Computed values

| crystal | space group | case | functional | remark | energy of formation [eV] |
|---|---|---|---|---|---|
| K2H6SnO6 | R-3 | neutral H vacancy defect (Vac_H), 60-atom supercell, referenced to the pure elements | hybrid DFT (HSE06) | - | 3.0 |
| TaW | P-1 | neutral W vacancy (site 3 of 4), 32-atom cell, W-rich | hybrid DFT (HSE06) | doubtful: it includes the strain energy of another functional's geometry | 4.1 |
| W4MoO12 | I4/mmm | neutral O interstitial, 34-atom cell, from the pure elements | DFT-LDA | doubtful: it includes the strain energy of another functional's geometry | -1.6 |
| Sr2CuB2O6 | P21/c | neutral O vacancy defect (Vac_O) (site 1 of 3), 44-atom supercell, referenced to the pure elements | SevenNet-l3i5 (machine-learned potential) | - | 3.5 |
| Pt5AlSi (platinum aluminum silicide) | P4/mmm | neutral Si vacancy defect (Vac_Si), 28-atom supercell, referenced to the pure elements | PET-OMat-S (machine-learned potential) | - | 3.7 |
| CdIn2SiAs4 | I-42m | neutral In-on-Si antisite defect (In_Si), 32-atom supercell, referenced to the pure elements | DFT (PBEsol) | - | 0.6 |
| ordered In1.5Al0.5NP | P3m1 | neutral P vacancy defect (Vac_P) (next to 3 Al and 1 In), 32-atom supercell, referenced to the pure elements | MACE-MPA-0 (machine-learned potential) | - | 3.1 |
| Ta2Sn3Se10 (tantalum tin selenide) | P-3m1 | neutral Ta-on-Sn antisite defect (Ta_Sn) (site 2 of 2), 45-atom supercell, referenced to the pure elements | MS-B86bl | doubtful: it includes the strain energy of another functional's geometry | -1.1 |
| CoPdNi10 | Imm2 | neutral Co-on-Ni antisite (site 4 of 7), 36-atom cell, from the pure elements | r2SCAN+rVV10 | doubtful: it includes the strain energy of another functional's geometry | -0.2 |
| La6P5S | C2/m | neutral P vacancy defect (Vac_P) (site 2 of 3), 36-atom supercell, referenced to the pure elements | hybrid DFT (HSE06) | doubtful: it includes the strain energy of another functional's geometry | 3.8 |
| ZrCuGaS3 (zirconium copper gallium sulfide) | Cmcm | neutral Cu-on-S antisite defect (Cu_S) (3-fold site), 36-atom supercell, referenced to the pure elements | PET-OMAD-S (machine-learned potential) | - | 3.0 |
| Sn8Si7C | P1 | neutral Sn vacancy defect (Vac_Sn) (site 2 of 8), 32-atom supercell, referenced to the pure elements | hybrid DFT (HSE06) | doubtful: it includes the strain energy of another functional's geometry | 2.0 |
| TiCu6Al6 | C2/m | neutral Cu-on-Al antisite (site 1 of 3), 26-atom cell, from the pure elements | hybrid DFT (HSE06) | doubtful: it includes the strain energy of another functional's geometry | 0.7 |
| Al6BAs7 | R3m | neutral B vacancy defect (Vac_B), 56-atom supercell, referenced to the pure elements | r2SCAN+D4 | doubtful: it includes the strain energy of another functional's geometry | 0.6 |
| LaYP2 | P4/mmm | neutral P vacancy (next to 2 La and 4 Y), 32-atom cell, from the pure elements | DFT (r2SCAN) | - | 3.4 |
| NbCo2Cu | Fm-3m | neutral Co-on-Nb antisite, 32-atom cell, from the pure elements | DFT-LDA | doubtful: it includes the strain energy of another functional's geometry | 2.2 |
| V2MoRu3 | P4/mmm | neutral Ru vacancy (14-fold site), 24-atom cell, from the pure elements | DFT (r2SCAN) | - | 1.7 |
| InGa2As2Sb | Cm | neutral Ga vacancy defect (Vac_Ga) (next to 3 As and 1 Sb), 36-atom supercell, referenced to the pure elements | DFT (PBEsol) | - | 2.7 |
| Hf3Ta4NbC8 (hafnium tantalum niobium carbide) | P2/m | neutral C vacancy defect (Vac_C) (next to 3 Hf and 3 Ta), 32-atom supercell, referenced to the pure elements | hybrid DFT (HSE06) | doubtful: it includes the strain energy of another functional's geometry | 1.3 |
| SrMg2Y | P4/mmm | neutral Sr vacancy, 32-atom cell, from the pure elements | DFT (PBEsol) | - | 1.7 |
| thiospinel Sc2MnS4 | - | neutral interstitial Li atom (Li_i), 28-atom supercell, referenced to the pure elements | DFT (r2SCAN) | not the ground state | -0.4 |
| Ge3BiGaTe6 | Cm | neutral interstitial Cu atom (Cu_i), 33-atom supercell, referenced to the pure elements | rMS-RPBEl | doubtful: it includes the strain energy of another functional's geometry | 0.3 |
| Mg3Cd3S4Te2 | P3m1 | neutral Cd vacancy defect (Vac_Cd) (next to 1 S and 3 Te), 48-atom supercell, referenced to the pure elements | MACE-MPA-0 (machine-learned potential) | - | 1.6 |
| InGa5As5Sb | Pm | neutral Ga vacancy (site 2 of 5), 24-atom cell, from the pure elements | SevenNet-l3i5+D3(BJ) (machine-learned potential) | - | 2.0 |
| Zr2TaGe2 (zirconium tantalum germanide) | P4/mbm | neutral Zr vacancy defect (Vac_Zr), 40-atom supercell, referenced to the pure elements | DFT (r2SCAN) | - | 4.2 |
| ordered Ge0.5Si3Sn0.5C3 | Cm | neutral Si vacancy defect (Vac_Si) (site 2 of 6), 28-atom supercell, referenced to the pure elements | r2SCAN+SOC | doubtful: it includes the strain energy of another functional's geometry | 0.8 |
| Ni3CuS8 | R-3 | neutral S vacancy (next to 1 Cu, 2 Ni and 1 S), 24-atom cell, from the pure elements | mBEEF | doubtful: it includes the strain energy of another functional's geometry | -1.0 |
| Rh-Pt-Sn compound Rh2PtSn | P4/mmm | neutral Sn vacancy defect (Vac_Sn), 32-atom supercell, referenced to the pure elements | PET-OMat-S (machine-learned potential) | - | 3.5 |
| ordered In0.8Ga0.2P0.2Sb0.8 | Cm | neutral Sb vacancy defect (Vac_Sb) (site 1 of 4), 30-atom supercell, referenced to the pure elements | DFT (PBEsol) | - | 2.2 |
| Cu2ZrSSeTe | P-1 | neutral Se-on-Cu antisite defect (Se_Cu) (next to 1 Cu, 2 S, 2 Se and 2 Zr), 24-atom supercell, referenced to the pure elements | r2SCAN+rVV10 | - | 1.8 |
| CdSb6S8I4 | P-1 | neutral Sb vacancy defect (Vac_Sb) (site 3 of 3), 38-atom supercell, referenced to the pure elements | hybrid DFT (HSE06) | doubtful: it includes the strain energy of another functional's geometry | 3.7 |
| Sr-Zr-Cu compound SrZrCu10 | Pmmm | neutral Cu vacancy defect (Vac_Cu) (site 4 of 5), 24-atom supercell, referenced to the pure elements | PET-OMAD-S (machine-learned potential) | - | 0.8 |